rev-vdW-DF2 predicts that CH3CHI adsorbed on the (111) surface of Ir precovered with 2.5 Me-amd per nm² (1.61 nm² cell, Me-amd: N,N'-dimethylacetamidinate) has a net Bader charge on the adsorbate of -0.11 e, a work function change on adsorption of 0.00 eV and a highest harmonic wavenumber of the adsorbate of 3016 cm-1.